Simulation summary

Formula & Space group & Functional & Result \\
\hline
ScGeNbO$_{6}$ & P4$_{2}$nm & DFT-PBEsol & elastic stiffness coefficient c$_{13}$ 141.0 GPa; elastic stiffness coefficient c$_{33}$ 456.0 GPa; elastic stiffness coefficient c$_{44}$ 90.29 GPa; Poisson's ratio from the Hill-averaged bulk and shear moduli 0.291 \\
Ni2GaSi & P4/mmm & DFT-PBEsol & elastic stiffness coefficient c$_{13}$ 150.3 GPa; elastic stiffness coefficient c$_{33}$ 211.3 GPa; elastic stiffness coefficient c$_{44}$ 64.75 GPa; Poisson's ratio from the Hill-averaged bulk and shear moduli 0.370; longitudinal sound velocity v$_{l}$ (polycrystalline) 5.583 km s⁻¹; polycrystalline transverse sound velocity 2.538 km s⁻¹ \\
Sc$_{6}$RuCo & I4/mmm & DFT-PBEsol & elastic stiffness coefficient c$_{13}$ 61.10 GPa; elastic stiffness coefficient c$_{33}$ 78.01 GPa; elastic stiffness coefficient c$_{44}$ 39.16 GPa; largest atomic spin magnetic moment 0.258 Bohr magnetons; Poisson's ratio from the Hill-averaged bulk and shear moduli 0.329; longitudinal sound velocity v$_{l}$ (polycrystalline) 5.004 km s⁻¹ \\
Cs$_{2}$TeCl$_{4}$Br$_{2}$ & I4/mmm & DFT-PBEsol & elastic stiffness coefficient c$_{13}$ 7.86 GPa; elastic stiffness coefficient c$_{33}$ 16.44 GPa; elastic stiffness coefficient c$_{44}$ 7.28 GPa; Poisson's ratio from the Hill-averaged bulk and shear moduli 0.262; longitudinal sound velocity v$_{l}$ (polycrystalline) 2.221 km s⁻¹; polycrystalline transverse sound velocity 1.261 km s⁻¹ \\
Co$_{3}$PtNi$_{2}$ & P3m1 & DFT-PBEsol & elastic stiffness coefficient c$_{13}$ 126.9 GPa; elastic stiffness coefficient c$_{33}$ 433.3 GPa; elastic stiffness coefficient c$_{44}$ 97.85 GPa; largest atomic spin magnetic moment 1.815 Bohr magnetons; Poisson's ratio from the Hill-averaged bulk and shear moduli 0.286; longitudinal sound velocity v$_{l}$ (polycrystalline) 5.802 km s⁻¹ \\
Fe$_{2}$Co$_{2}$Ge & R$\bar{3}$m & DFT-PBEsol & elastic stiffness coefficient c$_{13}$ 108.8 GPa; elastic stiffness coefficient c$_{33}$ 384.8 GPa; elastic stiffness coefficient c$_{44}$ 81.52 GPa; largest atomic spin magnetic moment 2.453 Bohr magnetons; Poisson's ratio from the Hill-averaged bulk and shear moduli 0.309; longitudinal sound velocity v$_{l}$ (polycrystalline) 6.048 km s⁻¹ \\
Ru$_{2}$RhCo$_{3}$ & P3m1 & DFT (r2SCAN) & elastic stiffness coefficient c$_{13}$ 162.1 GPa; elastic stiffness coefficient c$_{33}$ 443.4 GPa; elastic stiffness coefficient c$_{44}$ 97.07 GPa; largest atomic spin magnetic moment 2.024 Bohr magnetons; Poisson's ratio from the Hill-averaged bulk and shear moduli 0.307; longitudinal sound velocity v$_{l}$ (polycrystalline) 6.132 km s⁻¹ \\
VCo2Ge & I4/mmm & DFT (r2SCAN) & elastic stiffness coefficient c$_{13}$ 189.2 GPa; elastic stiffness coefficient c$_{33}$ 285.1 GPa; elastic stiffness coefficient c$_{44}$ 138.6 GPa; largest atomic spin magnetic moment 1.198 Bohr magnetons; Poisson's ratio from the Hill-averaged bulk and shear moduli 0.320; longitudinal sound velocity v$_{l}$ (polycrystalline) 6.312 km s⁻¹ \\
MgPtO$_{3}$ & R3c & DFT-PBEsol & elastic stiffness coefficient c$_{13}$ 158.3 GPa; elastic stiffness coefficient c$_{33}$ 255.3 GPa; elastic stiffness coefficient c$_{44}$ 128.8 GPa; Poisson's ratio from the Hill-averaged bulk and shear moduli 0.306; longitudinal sound velocity v$_{l}$ (polycrystalline) 6.121 km s⁻¹; polycrystalline transverse sound velocity 3.237 km s⁻¹ \\
ordered ZnS$_{0.2}$Se$_{0.4}$Te$_{0.4}$ & I$\bar{4}$m2 & DFT-PBEsol & elastic stiffness coefficient c$_{13}$ 48.82 GPa; elastic stiffness coefficient c$_{33}$ 80.10 GPa; elastic stiffness coefficient c$_{44}$ 36.16 GPa; Poisson's ratio from the Hill-averaged bulk and shear moduli 0.305; longitudinal sound velocity v$_{l}$ (polycrystalline) 4.239 km s⁻¹; polycrystalline transverse sound velocity 2.247 km s⁻¹ \\
SnPt$_{3}$S$_{4}$Se$_{4}$ & P$\bar{3}$m1 & rVV10 & elastic stiffness coefficient c$_{13}$ 27.83 GPa; elastic stiffness coefficient c$_{33}$ 36.89 GPa; elastic stiffness coefficient c$_{44}$ 16.83 GPa; Poisson's ratio from the Hill-averaged bulk and shear moduli 0.262 \\
Mn$_{5}$Fe$_{2}$Ni$_{3}$ & P4/mmm & DFT-PBEsol & elastic stiffness coefficient c$_{13}$ 158.0 GPa; elastic stiffness coefficient c$_{33}$ 235.3 GPa; elastic stiffness coefficient c$_{44}$ 134.3 GPa; largest atomic spin magnetic moment 3.382 Bohr magnetons; Poisson's ratio from the Hill-averaged bulk and shear moduli 0.318 \\